Calculated properties

* Cr3RbO8 (#12): r²SCAN+rVV10 mass density 3.41 g/cm3, formation energy ΔE_cp relative to the most competing phases -19 meV/atom, crystal binding energy relative to isolated atoms 4.99 eV per atom
* Ni3O4 (Cmmm): r²SCAN+U average volume per atom 9.9 A^3/atom
* CuLi2As (#194): r²SCAN modulus of rigidity 42 GPa, Young's modulus 100 GPa
* BaNi2As2O8 (#148): r²SCAN+U (on a learned potential's structures, which DFT didn't relax again where its forces were small, with any size correction from that potential's own relaxations) copper interstitial migration energy along the most favorable pathway 0.461 eV